formula & symmetry & case & method & remark & result \\
\hline
MgGeNb2O8 & Cm & Mo substituting for Nb (site 2 of 2), 1 in 8 & PBEsol & doubtful: two programs disagree under PBEsol & max. atomic spin moment m$_{s}$ 0.439 μB \\
RuTi$_{5}$ & P6$_{3}$/mmc & - & r²SCAN & - & a-axis length 5.485 angstrom; cell length c 7.697 angstrom; calculated density 5.637 g cm⁻³; ⟨d$_{NN}$⟩ 2.601 angstrom; shortest interatomic contact 2.519 angstrom \\
LaBiRu2O6 & R3 & neutral O vacancy (5-fold site), 30-atom cell, from the pure elements & r²SCAN & - & E$_{form}$ 3.61 eV \\
Ni$_{2}$LiSi & Fm-3m & $\mathrm{Ge_{Si}}$ defect, 1 in every 8 substituted & r²SCAN & - & D(E) averaged from about 0.4 eV below to about 0.4 eV above E$_{F}$ 0.543 states/eV per atom \\